First-principles data

| Crystal | Space group | Case | Functional | Remark | Result | experiment |
|---|---|---|---|---|---|---|
| Pt$_{2}$ZnGa$_{2}$ | P$\bar{3}$m1 | silver-for-zinc substitution, 1 out of 6 | HSE06 | - | substitutional energy 1.29 eV | - |
| indium(III) phosphide (InP) | P4$_{2}$/mnm | (001) facet, 14.6 Å thick film | r2SCAN | - | CBM depth below vacuum 4.23 eV | InP (cubic, F-43m): electron affinity 4.4 eV |
| Mg5Sb | Cmmm | (100) surface, 4.4 Å film | PBEsol | - | surface energy 0.70 J/m² | - |
| SnWMoS$_{6}$ | - | neutral sulfur vacancy (next to 1 Sn and 2 W) in a sheet, 27-atom supercell, referenced to the pure elements | HSE06 | doubtful: it includes the strain energy of another functional's geometry | formation energy 2.19 eV | - |
| Na5H4F | C2/m | (110) surface, 9.5 Å film | PBEsol | - | theoretical energy gap 2.82 eV | - |
| Pd2GeO6 | C2/m | sheet, 1 layer | SevenNet-0+D3(BJ) (machine-learned potential) | - | formation energy per atom -0.66 eV/atom | - |
| Cd$_{3}$Ga$_{2}$GeO$_{8}$ | Cm | neutral cadmium vacancy (site 2 of 3), 28-atom supercell, referenced to the pure elements | AM05 | doubtful: it includes the strain energy of another functional's geometry | formation energy 3.90 eV | - |
| CuBSSe | I2$_{1}$2$_{1}$2$_{1}$ | phosphorus-for-sulfur substitution, 1 out of 8 | PBEsol | doubtful: the moment doesn't fit the electron count, so bands are partly filled on this k-mesh | cell spin magnetic moment 0.868 μB; largest on-site spin moment 0.121 μB | - |